DFT results

- α-quartz GeO2, interstitial H (H_i), most favourable atomic arrangement for each defect charge: DD-r²SCAN (remark: not checked against measurements) charge-state +1 relaxation volume, Fermi level pinned to the valence band edge -0.6 Å³, relaxation volume at charge +1, Fermi level at the bottom of the conduction band 7.0 Å³, formation energy shift per percent of tensile biaxial (001) strain, q = +1, at E_F = E_V 11 meV/%, strain sensitivity of the defect formation energy under [100] uniaxial tensile stress, signed minimum over orientations (q = +1, Fermi level at VBM) -12 meV/%, max. dE_f/dε over orientations (uniaxial stress ∥ [100], tensile ε > 0, q = +1, E_F = E_VBM) 16 meV/%
- GaP (space group F-43m, #216), In replacing Ga at the coherent twin interface with (111) twin plane, rotational twin, charge state 0: r²SCAN (VASP) relaxation volume Ω_rel in the bulk-like region distant from the fault 9.4 Å³